Simulation summary

Formula	Space group	Functional	Remark	Electron effective mass [m_e]
SnPt2S2Se4	C2, No. 5	optB86b-vdW	doubtful	0.68
Cd3PbSn2Se4Te2	C2, No. 5	HSE12s	-	0.21
HfSnGe2O8	Pmmm, No. 47	PBEsol	-	0.26
Tl2SnMg2Te4	C2/m	HISS+SOC	doubtful	0.54